Formula	Case	Functional	Remark	Harmonic wavenumber [cm-1]	Harmonic wavenumber with D in place of H [cm-1]
(101)-oriented alpha-cristobalite SiO2 with 4.9 Q3 Si-OH surface sites per nm²	band of the O-H stretch of weakly hydrogen-bonded OH bonded to Hf and Si (one mode per cell) at the reacting site after the step O-HfI3* + H2S → O-HfI2(SH)* + HI (earlier: HfI4 binds at O-H and loses I as HI), lateral cell size 1.6 nm²	r2SCAN+rVV10	such values missed their lab check in r2SCAN+rVV10; the product may have lower forms	3600	2621